Calculated properties

| Compound | Space group | Functional | Computed energy band gap [eV] |
|---|---|---|---|
| AuKGeS₃ | P2₁/c | hybrid DFT (HSE06) | 3.16 |
| Li₂InHP₂O₈ | P2₁ | hybrid DFT (HSE06) | 6.14 |
| Ti₂CuNa₃S₆ | C2/m | hybrid DFT (HSE06) | 1.15 |
| Pu₂CeRb₃S₆ | C2/m | r2SCAN+rVV10 | 0.28 |